DFT results

When a copper interstitial defect adjacent to an yttrium atom occupying a hafnium lattice site (Cu_i–Y_Hf) in monoclinic hafnium(IV) oxide (space group P21/c) (charge -2) is calculated with r2SCAN meta-GGA, the QTAIM charge of a single Hf atom 2.7 Å away from the defect centre is 2.47 e, the QTAIM charge of a single Hf atom 2.8 Å away from the defect centre is 2.56 e, the QTAIM charge of a single O atom 3.1 Å away from the defect centre is -1.30 e, the q_Bader(O) averaged over 2 atoms 3.3 Å from the defect center is -1.36 e, the QTAIM charge of a single O atom 3.5 Å away from the defect centre is -1.36 e and the QTAIM charge of a single O atom 3.6 Å away from the defect centre is -1.37 e.